formula & space group & case & theory & remark & largest shift of a host atom [Å] \\
\hline
orthorhombic SnGe$_{13}$ & Imm2, No. 44 & neutral interstitial germanium, supercell size: 28 atoms & PBEsol & - & 0.231 \\
orthorhombic MoPt$_2$ & Cmcm, No. 63 & neutral oxygen in an interstitial position, supercell size: 36 atoms & r²SCAN & - & 0.376 \\
rhombohedral Mg$_2$Sc$_3$MnS$_8$ & R$\bar{3}$m, No. 166 & neutral copper in an interstitial position, supercell size: 28 atoms & r²SCAN & - & 0.506 \\
orthorhombic LaY$_3$Te$_4$ & Cmmm, No. 65 & neutral nitrogen in an interstitial position, supercell size: 48 atoms & r²SCAN & - & 0.492 \\
tetragonal Nb$_7$V & I4/mmm, No. 139 & neutral niobium vacancy (next to 12 Nb and 2 V), supercell size: 32 atoms & r²SCAN & - & 0.138 \\
trigonal Y$_3$RhAl$_3$Sn$_2$ & P31m, No. 157 & neutral interstitial yttrium, supercell size: 27 atoms & r²SCAN & - & 2.913 \\
AuSn2Sb & R3m & neutral Sn interstitial, 28-atom cell & PBEsol & doubtful: the cell, or its vacuum, may be too small for this result & 1.989 \\
rhombohedral GeSb$_2$Se$_4$ & R3m, No. 160 & neutral interstitial selenium, supercell size: 28 atoms & rev-vdW-DF2 & - & 1.186 \\